When the Lu-Sc pair (Lu_Hf–Sc_Hf) in monoclinic HfO2 in P21/c is calculated with PBE0 (remark: the host may rearrange around Lu_Hf–Sc_Hf(+2); the host may rearrange around Sc_Hf(+1)), the pairing energy ((Lu_Hf–Sc_Hf) (q = +2) from Lu_Hf (q = +1) + Sc_Hf (q = +1), positive if bound) is 0.91 eV.
When La on Al's site next to interstitial Cu in alpha-Al2O3 in R-3c is calculated with PBE0 (remark: La_Al–Cu_i(+2) is lower with its parts further apart), the pairing energy ((La_Al–Cu_i) (q = +2) from La_Al (q = 0) + Cu_i (q = +2), positive if bound) is 0.24 eV.
When the Al-O pair (Al_Si–O_i) in 4H-SiC is calculated with r2SCAN meta-GGA, the pairing energy ((Al_Si–O_i) (q = 0) from Al_Si (q = -1) + O_i (q = +1), positive if bound) is 1.24 eV, the pairing energy ((Al_Si–O_i) (q = -1) from Al_Si (q = -1) + O_i (q = 0), positive if bound) is 0.20 eV and the pairing energy ((Al_Si–O_i) (q = -3) from Al_Si (q = -1) + O_i (q = -2), positive if bound) is -0.64 eV.
We ran r2SCAN meta-GGA on the As-Be pair (As_C–Be_C) in diamond (C) and found that its pairing energy ((As_C–Be_C) (q = +1) from As_C (q = +1) + Be_C (q = 0), positive if bound) is 2.50 eV, its pairing energy ((As_C–Be_C) (q = 0) from As_C (q = +1) + Be_C (q = -1), positive if bound) is 2.12 eV and its pairing energy ((As_C–Be_C) (q = -1) from As_C (q = +1) + Be_C (q = -2), positive if bound) is 2.27 eV.
When the N-Y pair (N_O–Y_Zr) in monoclinic ZrO2 is calculated with HSE06 hybrid DFT (remark: N_O–Y_Zr(+6) has rearranged away from the named sites; the host may rearrange around N_O–Y_Zr(+6); N_O–Y_Zr(+6) may not be converged; the host may rearrange around Y_Zr(+1)), the pairing energy ((N_O–Y_Zr) (q = +6) from N_O (q = +5) + Y_Zr (q = +1), positive if bound) is 1.05 eV.
When the O-O pair (O_i–O_i) in β-Si3N4 is calculated with PBE0 (remark: O_i–O_i can rearrange into a lower defect; the host may rearrange around O_i(-2)), the pairing energy ((O_i–O_i) (q = -2) from O_i (q = -2) + O_i (q = 0), positive if bound) is 1.74 eV.
We ran HSE06 hybrid DFT on N on O's site next to N on O's site in alpha-quartz SiO2 in P3221 and found that its pairing energy (Fermi level at the conduction band minimum, positive if bound) is -0.84 eV.
We ran r2SCAN meta-GGA on Si on Ga's site next to Si on Ga's site in InGaZnO4 in P2/m (an ordered alloy) and found that its pairing energy ((Si_Ga–Si_Ga) (q = +2) from Si_Ga (q = +1) + Si_Ga (q = +1), positive if bound) is 0.10 eV.
When the Zn-vacancy pair (Zn_In–V_In) in bixbyite In2O3 in Ia-3 is calculated with HSE06 hybrid DFT (remark: the host may rearrange around Zn_In–v_In(0)), the pairing energy (Fermi level in the middle of the gap, positive if bound) is 0.87 eV and the pairing energy (neutral defects, positive if bound) is 1.36 eV.
We ran HSE06 hybrid DFT on the Sr-Zr pair (Sr_La–Zr_La) in A-type La2O3 (remark: a level of Zr_La(0) may be missing) and found that its pairing energy (neutral defects, positive if bound) is 4.51 eV.
We ran PBE0 on the F-vacancy pair (F_O–V_Ge) in rutile GeO2 (remark: F_O–v_Ge can rearrange into a lower defect; v_Ge can rearrange into a lower defect) and found that its pairing energy ((F_O–V_Ge) (q = -2) from F_O (q = +1) + V_Ge (q = -3), positive if bound) is 2.45 eV.
When the N-vacancy pair (N_Se–V_Zn) in zinc-blende ZnSe is calculated with r2SCAN meta-GGA (remark: N_Se–v_Zn can rearrange into a lower defect), the pairing energy ((N_Se–V_Zn) (q = -2) from N_Se (q = -1) + V_Zn (q = -1), positive if bound) is -0.06 eV and the pairing energy ((N_Se–V_Zn) (q = -3) from N_Se (q = -1) + V_Zn (q = -2), positive if bound) is -1.53 eV.
We ran HSE06 hybrid DFT on a vacancy of Ge next to interstitial F in zinc-blende SiGe in F-43m (an ordered alloy) (remark: v_Ge–F_i can rearrange into a lower defect; v_Ge(-1) can rearrange into a lower defect; F_i can rearrange into a lower defect) and found that its pairing energy (Fermi level in the middle of the gap, positive if bound) is 2.84 eV.
When the Ag-In pair (Ag_Zn–In_Zn) in B4 ZnO is calculated with HSE06 hybrid DFT, the pairing energy ((Ag_Zn–In_Zn) (q = +1) from Ag_Zn (q = 0) + In_Zn (q = +1), positive if bound) is 0.15 eV and the pairing energy ((Ag_Zn–In_Zn) (q = 0) from Ag_Zn (q = -1) + In_Zn (q = +1), positive if bound) is 0.51 eV.
We ran PBE0 on Ta on Hf's site next to Y on Hf's site in HfZrO4 in Pc (an ordered alloy) and found that its pairing energy ((Ta_Hf–Y_Hf) (q = +1) from Ta_Hf (q = +1) + Y_Hf (q = 0), positive if bound) is 0.05 eV, its pairing energy ((Ta_Hf–Y_Hf) (q = 0) from Ta_Hf (q = +1) + Y_Hf (q = -1), positive if bound) is 0.23 eV and its pairing energy ((Ta_Hf–Y_Hf) (q = -1) from Ta_Hf (q = 0) + Y_Hf (q = -1), positive if bound) is 0.05 eV.
When the C-C pair (C_Si–C_i) in diamond cubic Si in Fd-3m is calculated with r2SCAN meta-GGA, the pairing energy ((C_Si–C_i) (q = 0) from C_Si (q = 0) + C_i (q = 0), positive if bound) is 1.55 eV and the pairing energy ((C_Si–C_i) (q = -1) from C_Si (q = 0) + C_i (q = -1), positive if bound) is 1.43 eV.